| Compound | Symmetry | Case | Functional | Remark | Electron effective mass [m_e] |
|---|---|---|---|---|---|
| CaMg2PBi | No. 156 | biaxial ε_∥ = +1.2%, (11-20) plane | WC | doubtful | 0.12 |
| CuBiTeCl2 | Cmcm | - | rev-vdW-DF2 | - | 0.35 |